How well do first-principles methods describe cubic Laves phase LaAl2 (Fd-3m)?

C11. Calculations give 146.5 GPa with DFT-PBEsol, 156 GPa with r²SCAN0, 145.4 GPa with vdW-DF-cx, 146 GPa with SCAN, 157 GPa with HSEsol, 149.2 GPa with DFT (LDA), 138.2 GPa with DFT-PBE, 132 GPa with RPBE, 116 GPa with BLYP, 151 GPa with revTPSS, 100.6 GPa with SevenNet-l3i5 (machine-learned potential), 152 GPa with PBE0, 134 GPa with revPBE and 154 GPa with revPBE+D3. Experiment gives 144 GPa.

Band gap. Calculations give 0.00 eV with DFT (LDA), 0.00 eV with WC, 0.00 eV with PBEsol+D3(BJ)+SOC, 0.00 eV with DFT-PBEsol, 0.00 eV with vdW-DF-cx, 0.00 eV with DFT-r2SCAN, 0.00 eV with PBE+SOC, 0.00 eV with revPBE, 0.00 eV with DFT-HSE06, 0.00 eV with r²SCAN+SOC, 0.00 eV with optB88-vdW, 0.00 eV with LDA (VWN), 0.00 eV with vdW-DF and 0.00 eV with DFT-PBE. Experiment gives 0 eV (a metal, no gap).

Lattice constant a. Calculations give 8.145 Å with DFT-PBE, 8.153 Å with rVV10, 7.979 Å with HSE06+D3, 8.134 Å with DFT-HSE06, 7.992 Å with DFT (LDA), 8.084 Å with r²SCAN+D3, 8.048 Å with AM05, 8.277 Å with vdW-DF2, 8.134 Å with PBE0, 8.104 Å with rev-vdW-DF2, 8.06 Å with DFT-PBEsol, 8.213 Å with RPBE, 8.131 Å with DFT-r2SCAN and 8.111 Å with r²SCAN+rVV10. In the lab it is 8.153 Å (Cu2Mg type), 8.18 Å (C15 (Cu2Mg type), diffraction), 8.145 Å (C15 Cu2Mg type) and 8.14 Å (C15).